Calculations on Nb$_{3}$S$_{5}$Se (space group P3m1) with r2SCAN+D3(BJ) yield a mass per unit volume of 4.827 g/cc, a mean distance to the closest neighbouring atom of 2.483 Å, a unit cell dimension a of 3.352 Å, a cell length c of 18.31 Å and an average distance from the Nb site to its 6 nearest neighbors of 2.492 Å. Calculations on Zn$_{2}$CdHgSe$_{4}$ (space group I-42m) with DFT-PBEsol yield a mass per unit volume of 6.242 g/cc, a mean distance to the closest neighbouring atom of 2.501 Å, a unit cell dimension a of 5.836 Å, a cell length c of 11.87 Å and an average distance from the Zn site to its 4 nearest neighbors of 2.457 Å.